Calculations on KTl$_2$ScF$_6$ in Fm-3m with r²SCAN yield an energy of formation of -3.08 eV/atom.
Experimentally, Al2O3 (corundum (α), R-3c) has a formation enthalpy of -399.09 kcal/mol (298 K). Calculations on post-perovskite Al$_2$O$_3$ with r²SCAN yield an energy of formation of -3.02 eV/atom.
With r²SCAN, we obtain for Ti$_2$GeWN$_6$ in R3 an energy of formation of -0.74 eV/atom.
With r²SCAN, we obtain for Li$_4$Ba$_4$ScB$_{30}$ in P4/m an energy of formation of -0.37 eV/atom.
Calculations on FeRuRhSn in F-43m with r²SCAN yield an energy of formation of -0.25 eV/atom.
With r²SCAN, we obtain for TiMo6Mn in R-3m an energy of formation of -0.02 eV/atom.
Calculations on Ti$_2$Ni$_3$Bi$_3$ in P4/m with r2SCAN+rVV10 yield an energy of formation of -0.19 eV/atom.
Calculations on Mn$_3$Ni in Pm-3m with OFR2 yield an energy of formation of -0.09 eV/atom.